Computed values

Ru3PtVSi5 in P4mm was studied in DFT (PBE), where its mass density equals 8.764 g cm⁻³, its nearest-neighbor distance averaged over all atoms equals 2.521 angstrom, its lattice constant a equals 2.972 angstrom, its c lattice constant equals 14.79 angstrom and its V-site bond length averaged over the 14 nearest neighbours equals 2.718 angstrom.
MgSnH3 in Cmcm was studied in DFT (PBEsol), where its mass density equals 4.034 g cm⁻³, its nearest-neighbor distance averaged over all atoms equals 2.015 angstrom, its lattice constant a equals 3.852 angstrom, its lattice constant b equals 12.86 angstrom, its c lattice constant equals 4.856 angstrom and its Sn-site bond length averaged over the 7 nearest neighbours equals 2.298 angstrom.